Compound; Space group; Method; Result
La2Cu4ZnSi3; P-4m2; r2SCAN; "nearest neighbours (Cu–Si) 2.40 Å; nearest neighbours (Cu–Zn) 2.45 Å; nearest neighbours (La–Si) 3.16 Å"
Cs3NaPu2Cl9; P-3m1; r2SCAN+U; "nearest neighbours (Pu–Cl) 2.73 Å; nearest neighbours (Na–Cl) 2.74 Å; nearest neighbours (Cs–Cl) 3.82 Å"
AuBrF2; C2/m; r2SCAN+rVV10; "nearest neighbours (Au–F) 1.95 Å; nearest neighbours (Au–Br) 2.42 Å"
HfNi3Pt4; I4/mmm; r2SCAN; "nearest neighbours (Ni–Pt) 2.61 Å; nearest neighbours (Hf–Pt) 2.75 Å"
TlCr4VS8; Cm; r2SCAN; "nearest neighbours (Cr–S) 2.35 Å; nearest neighbours (V–S) 2.36 Å; nearest neighbours (Tl–S) 3.27 Å"
FrDyCdSe3; Cmcm; r2SCAN+rVV10; "nearest neighbours (Cd–Se) 2.59 Å; nearest neighbours (Dy–Se) 2.89 Å; nearest neighbours (Fr–Se) 3.67 Å"
ZnAlVO4; Imma; r2SCAN+U; "nearest neighbours (Al–O) 1.92 Å; nearest neighbours (Zn–O) 1.97 Å; nearest neighbours (V–O) 1.99 Å"
CsKF3; P21/m; r2SCAN; "nearest neighbours (F–F) 1.95 Å; nearest neighbours (K–F) 2.60 Å; nearest neighbours (Cs–F) 2.90 Å"
Sr5Ca3Mn4Fe4O24; Cm; r2SCAN+U; "nearest neighbours (Fe–O) 1.87 Å; nearest neighbours (Mn–O) 1.88 Å; nearest neighbours (Ca–O) 2.41 Å; nearest neighbours (Sr–O) 2.48 Å"
Na3TcO5; P3121; r2SCAN; "nearest neighbours (Tc–O) 1.76 Å; nearest neighbours (Na–O) 2.29 Å"
Ba2Pd5Sb4; Fmmm; r2SCAN+rVV10; "nearest neighbours (Pd–Sb) 2.63 Å; nearest neighbours (Ba–Sb) 3.60 Å"
Y2Co2In3; C2/m; r2SCAN; "nearest neighbours (Co–In) 2.61 Å; nearest neighbours (Y–Co) 2.95 Å"